SrRuCoAs2 [I-4m2]
functional: AM05
density of states within about 0.4 eV of the Fermi level: 0.479 states/eV per atom

BaLaTi2O6 [P4/mmm], neutral nitrogen interstitial (N_{i}), supercell of 30 atoms
functional: DFT-r2SCAN
density of states within about 0.4 eV of the Fermi level: 0.240 states/eV per atom